The reaction 1/2 Br2(g) → Br(surface) on TiN (100) surface, bare before adsorption, with 8.4 × 10¹⁴ Br atoms/cm² adsorbed (0.71 nm^2 surface supercell) was studied in rev-vdW-DF2//r²SCAN+rVV10 (remark: not checked against measurements), where its mean reaction energy (from zero up to this coverage) equals -1.64 eV and its mean reaction energy (from 5.6 per nm² up to this coverage) equals -0.95 eV. The reaction 1/2 Cl2(g) → Cl(surface) on NiAl (110) surface, bare before adsorption, with 1.1 × 10¹⁴ Cl atoms/cm² adsorbed (0.92 nm^2 surface supercell) was studied in rev-vdW-DF2//r²SCAN+rVV10 (remark: r2SCAN+rVV10 missed its lab check), where its mean reaction energy (from zero up to this coverage) equals -1.85 eV. The reaction NH2(surface) + HCl(g) → Cl(surface) + NH3(g) on β-Si3N4(0001) with 6.0 NH2 and 6.0 NH per nm², after replacing 6.0 NH2 per nm² by Cl (1.50 nm² cell) was studied in r²SCAN+rVV10 (remark: not checked against measurements), where its mean reaction energy (from zero up to this coverage) equals -0.36 eV and its mean reaction energy (from 4.0 per nm² up to this coverage) equals -0.24 eV. The reaction O(surface) + Cl2(g) → 2 Cl(surface) + 1/2 O2(g) on m-ZrO2(-111), clean before modification, with 1.5 O nm⁻² converted to 2 Cl each (1.33 nm^2 surface supercell) was studied in rev-vdW-DF2//r²SCAN+rVV10 (remark: not checked against measurements), where its mean reaction energy (from zero up to this coverage) equals -1.33 eV. The reaction NH2(surface) + 1/2 F2(g) → F(surface) + 1/2 N2(g) + H2(g) on AlN(0001) (initially 0.75 ML NH2 + 0.25 ML NH3 filling the Al top sites) with 6.0 F atoms per nm² in place of NH2 (1.00 nm^2 surface supercell) was studied in r²SCAN+rVV10 (remark: not checked against measurements; the polar slab has an unscreened field), where its mean reaction energy (from zero up to this coverage) equals -3.35 eV. Within HSE06//r²SCAN+rVV10, the reaction HF(g) → HF(surface, split or whole) on initially clean Si(100)-p(2×2) with buckled dimers after adsorption of 0.8 HF molecules per nm² (1.18 nm^2 surface supercell) (remark: r2SCAN+rVV10 missed its lab check on metals) is found to have a mean reaction energy (from zero up to this coverage) of -2.94 eV. Within rev-vdW-DF2//r²SCAN+rVV10, the reaction HCl(g) → HCl(surface, split or whole) on initially bare α-quartz SiO2(0001), closed by siloxane bridges, after adsorbing 7.0 HCl per nm² (1.44 nm² cell) (remark: not checked against measurements; a rebuilt layer, which a real surface needn't reach) is found to have a mean reaction energy (from zero up to this coverage) of -0.60 eV and a mean reaction energy (from 4.9 per nm² up to this coverage) of -0.20 eV. Within RPBE//r²SCAN+rVV10, the reaction Cl(g) → Cl(surface) on initially clean Mo(100) after adsorption of 7.6 Cl atoms per nm² (0.79 nm^2 surface supercell) (remark: r2SCAN+rVV10 missed its lab check; r2SCAN+rVV10's magnetism here may be an artefact) is found to have a mean reaction energy (from zero up to this coverage) of -3.87 eV. Within rev-vdW-DF2//r²SCAN+rVV10, the reaction H2S(g) → S(surface) + H2(g) on initially clean Ni(111) after adsorption of 1.6 S atoms per nm² (0.62 nm^2 surface supercell) (remark: r2SCAN+rVV10 missed its lab check; its electronic state is in doubt) is found to have a mean reaction energy (from zero up to this coverage) of -2.04 eV. Within RPBE//r²SCAN+rVV10, the reaction OH(surface) + HF(g) → F(surface) + H2O(g) on hydroxylated m-HfO2 (-111) surface, terminal OH density 2.3 nm⁻² and bridging OH density 2.3 nm⁻², following replacement of 4.6 OH nm⁻² by F (1.31 nm^2 surface supercell) (remark: not checked against measurements) is found to have a mean reaction energy (from zero up to this coverage) of -0.47 eV and a mean reaction energy (from 3.1 per nm² up to this coverage) of -0.31 eV. The reaction I(g) → I(surface) on initially clean Ag(111) after adsorption of 10.4 I atoms per nm² (0.86 nm^2 surface supercell) was studied in r²SCAN+rVV10 (remark: this method missed its lab check; a rebuilt layer, which a real surface needn't reach), where its mean reaction energy (from zero up to this coverage) equals -2.26 eV. Within rev-vdW-DF2//r²SCAN+rVV10, the reaction I(g) → I(surface) on initially clean Pt(111) after adsorption of 5.0 I atoms per nm² (0.80 nm^2 surface supercell) (remark: r2SCAN+rVV10 missed its lab check; r2SCAN+rVV10's magnetism here may be an artefact) is found to have a mean reaction energy (from zero up to this coverage) of -2.76 eV.